Simulation summary

BAs, sheet | r2SCAN | calculated Eg (direct) 0.980 eV
ordered Mg0.125Cd0.375Zn0.5O in Pm, uniaxial strain ∥ [001]: +2.25% | PBEsol | calculated Eg (direct) 0.247 eV